DFT results

## amorphous Ta2O5 surface bearing 4.7 OH groups per nm², reaction Ru(PhEt)(Et-chd) → RuC8H12* + C8H10* (Ru(PhEt)(Et-chd) = (1-ethyl-1,4-cyclohexadiene)(ethylbenzene)ruthenium), 1.27 nm² cell, gas at 10 Pa
transition-state theory on rev-vdW-DF2//r2SCAN+rVV10 results
remark: this method missed its lab check on sticking probabilities; a lower path may exist; crowded by its periodic images; one patch of a glass that a learned potential made; the saddle may be that of another motion; the slab has a lower form; with estimated vibrations
log10[k(250 °C)/s⁻¹] for the adsorbed precursor state reacting: -5.0

## clean (0001) facet of Ru, reaction RuCp2 → C10H9Ru* + H* (by C-H scission; RuCp2 = bis(cyclopentadienyl)ruthenium) at a full inhibitor layer of butanethiol (bound by BuSH → C4H9S* + ½ H2; 5.7 per nm²), 1.57 nm² cell, gas at 10 Pa
transition-state theory on optB88-vdW//r2SCAN+rVV10 results
remark: not checked against measurements; from a constrained structure, not a true saddle; with estimated vibrations
log10[k(250 °C)/s⁻¹] for the adsorbed precursor state reacting: -48.4

## amorphous SiO2 surface bearing 4.1 OH groups per nm², reaction Ru(tmm)(CO)3 → Ru(tmm)(CO)2* + CO (Ru(tmm)(CO)3 = tricarbonyl(trimethylenemethane)ruthenium) at a full inhibitor layer of butyl(dimethylamino)dimethylsilane (bound by SiMe2(nBu)(NMe2) + H* → SiC6H15* + C2H7N; 2.1 per nm²), less one molecule per cell,, 1.45 nm² cell, gas at 10 Pa
transition-state theory on ωB97M-V//r2SCAN+rVV10 results
remark: not checked against measurements; one patch of a glass that a learned potential made; the slab has a lower form; with estimated vibrations
log10[k(250 °C)/s⁻¹] for the adsorbed precursor state reacting: -4.9

## clean (111) facet of Cu, reaction HfCp(NMe2)3 → Hf(C5H5)(NMe2)2* + NMe2* (HfCp(NMe2)3 = (cyclopentadienyl)tris(dimethylamido)hafnium) at a full inhibitor layer of butylphosphonic acid (bound by BuPO3H2 → PC4H10O3* + ½ H2; 5.4 per nm²), 1.48 nm² cell, gas at 10 Pa
transition-state theory on optB88-vdW//r2SCAN+rVV10 results
remark: not checked against measurements; a surface atom is drawn up, over an unknown barrier; from a constrained structure, not a true saddle; its electronic state is in doubt; the inhibitors move aside, over an unknown barrier; with estimated vibrations
log10[k(250 °C)/s⁻¹] for the adsorbed precursor state reacting: -23.1

## Si0.5Ge0.5(100)-(2×1) slab with one H adsorbed on each atom of the surface dimers, reaction Si-H* + Hf(NMe2)4 → Si-Hf(NMe2)3* + HNMe2 (Hf(NMe2)4 = tetrakis(dimethylamido)hafnium), 1.22 nm² cell, gas at 10 Pa
transition-state theory on rev-vdW-DF2//r2SCAN+rVV10 results
remark: this method missed its lab check on sticking probabilities; a lower path may exist; one random arrangement of the alloy; with estimated vibrations
log10[k(250 °C)/s⁻¹] for the adsorbed precursor state reacting: 7.7

## clean (100)-oriented TiN surface, reaction Ru(EtCp)(dmpd) → Ru(EtCp)* + dmpd* (Ru(EtCp)(dmpd) = (2,4-dimethylpentadienyl)(ethylcyclopentadienyl)ruthenium) at a full inhibitor layer of pyridine (bound by pyridine → C5H4N* + ½ H2; 4.5 per nm²), less one molecule per cell,, 1.78 nm² cell, gas at 10 Pa
transition-state theory on rev-vdW-DF2//r2SCAN+rVV10 results
remark: not checked against measurements; a structure isn't fully relaxed; from a constrained structure, not a true saddle; its electronic state is in doubt; with estimated vibrations
log10[k(250 °C)/s⁻¹] for the adsorbed precursor state reacting: -56.7

## bare W(110), reaction [C2H5S]* + HfCl4 → Cl* + [C2H5S]HfCl3* at a full inhibitor layer of diethyl sulfide (bound by Et2S → C2H5S* + C2H5*; 2.7 per nm²), 1.48 nm² cell, gas at 10 Pa
transition-state theory on rev-vdW-DF2//r2SCAN+rVV10 results
remark: not checked against measurements; an unconfirmed saddle; with estimated vibrations
log10[k(250 °C)/s⁻¹] for the adsorbed precursor state reacting: 11.1

## amorphous HfO2 surface bearing 6.7 OH groups per nm², reaction SiMe3(NHSiMe3) → SiMe3* + NHSiMe3* (SiMe3(NHSiMe3) = hexamethyldisilazane), 1.19 nm² cell, gas at 10 Pa
transition-state theory on rev-vdW-DF2//r2SCAN+rVV10 results
remark: this method missed its lab check on sticking probabilities; one patch of a glass that a learned potential made; with estimated vibrations
log10[k(250 °C)/s⁻¹] for the adsorbed precursor state reacting: -1.8

## amorphous Si3N4 with 4.3 NH2 and 4.3 NH per nm², reaction [C2H3O2]* + Mo(NtBu)2(NMe2)2 → NMe2* + [C2H3O2]Mo(NtBu)2(NMe2) (Mo(NtBu)2(NMe2)2 = bis(tert-butylimido)bis(dimethylamido)molybdenum) at a full inhibitor layer of acetic acid (bound by AcOH + NH2* → C2H3O2* + NH3; 4.3 per nm²), less one molecule per cell,, 1.16 nm² cell, gas at 10 Pa
transition-state theory on ωB97M-V//r2SCAN+rVV10 results
remark: not checked against measurements; an unconfirmed saddle; its edge-sharing tetrahedra may be unusually reactive; one patch of a glass that a learned potential made; the slab has a lower form; with estimated vibrations
log10[k(250 °C)/s⁻¹] for the adsorbed precursor state reacting: -12.0

## Cu2O(100) with 5.6 bridging OH per nm² (a model of copper's native oxide), reaction Hf(NMe2)4 → Hf(NMe2)3* + NMe2* (Hf(NMe2)4 = tetrakis(dimethylamido)hafnium) at a full inhibitor layer of aniline (bound by aniline + OH* → C6H6N* + H2O; 4.2 per nm²), 1.43 nm² cell, gas at 10 Pa
transition-state theory on optB88-vdW//r2SCAN+rVV10 results
remark: not checked against measurements; from a constrained structure, not a true saddle; with estimated vibrations
log10[k(250 °C)/s⁻¹] for the adsorbed precursor state reacting: -43.9

## amorphous MoO3 with 4.1 OH/nm² (model of the native oxide on Mo), reaction Hf(NMe2)4 → Hf(NMe2)3* + NMe2* (Hf(NMe2)4 = tetrakis(dimethylamido)hafnium) at a full inhibitor layer of ethanol (bound by EtOH + OH* → C2H5O* + H2O; 3.4 per nm²), less one molecule per cell,, 1.46 nm² cell, gas at 10 Pa
transition-state theory on rev-vdW-DF2//r2SCAN+rVV10 results
remark: not checked against measurements; a structure isn't fully relaxed; from a constrained structure, not a true saddle; its electronic state is in doubt; one patch of a glass that a learned potential made; with estimated vibrations
log10[k(250 °C)/s⁻¹] for the adsorbed precursor state reacting: 7.9

## amorphous Al2O3 surface bearing 7.2 OH groups per nm², reaction [C2F3O2]* + MoO2Cl2 → Cl* + [C2F3O2]MoO2Cl* at a full inhibitor layer of CF3COOH (bound by CF3COOH + OH* → C2O2F3* + H2O; 3.6 per nm²), 1.11 nm² cell, gas at 10 Pa
transition-state theory on ωB97M-V//r2SCAN+rVV10 results
remark: not checked against measurements; one patch of a glass that a learned potential made; the slab has a lower form; with estimated vibrations
log10[k(400 °C)/s⁻¹] for the adsorbed precursor state reacting: 2.6

## Si(100)-(2×1), with one H on each dimer atom, reaction MoO2Br2 → MoO2Br* + Br* (opening one of the surface's Si-Si bonds), 1.18 nm² cell, gas at 10 Pa
transition-state theory on optB88-vdW//r2SCAN+rVV10 results
remark: r2SCAN+rVV10 missed its lab check on sticking probabilities; a lower path may exist; with estimated vibrations
log10[k(250 °C)/s⁻¹] for the adsorbed precursor state reacting: -4.8

## bare Mo(110), reaction [C4H7O]* + MoCl5 → Cl* + [C4H7O]MoCl4* at a full inhibitor layer of butanal (bound by butanal → C4H7O* + ½ H2; 5.9 per nm²), less one molecule per cell,, 1.54 nm² cell, gas at 10 Pa
transition-state theory on optB88-vdW//r2SCAN+rVV10 results
remark: not checked against measurements; each molecule is taken to wait as the bound ion; from a constrained structure, not a true saddle; the adsorbed precursor is ionized, so this holds only at about one per cell; the rate leaves out the wait in a deeper state, so may be far too fast; the top may be a constrained point on the way into the layer; with estimated vibrations
log10[k(400 °C)/s⁻¹] for the adsorbed precursor state reacting: 9.5

## amorphous TiO2 surface bearing 4.1 OH groups per nm², reaction O-H* + MoO2Cl2 → O-MoOCl2(OH)*, 1.46 nm² cell, gas at 10 Pa
transition-state theory on ωB97M-V//r2SCAN+rVV10 results
remark: r2SCAN+rVV10 missed its lab check on sticking probabilities; a lower path may exist; one patch of a glass that a learned potential made; with estimated vibrations
log10[k(250 °C)/s⁻¹] for the adsorbed precursor state reacting: 0.1

## AlN(0001), with NH2 on three in four of the top Al atoms and NH3 on the rest, reaction NH2* + AcOH → OAc* + NH3 (AcOH = acetic acid), 1.00 nm² cell, gas at 10 Pa
transition-state theory on HSE06-D3(BJ)//r2SCAN+rVV10 results
remark: r2SCAN+rVV10 missed its lab check on sticking probabilities; a lower path may exist; the polar slab has an unscreened field; with estimated vibrations
log10[k(250 °C)/s⁻¹] for the adsorbed precursor state reacting: -15.4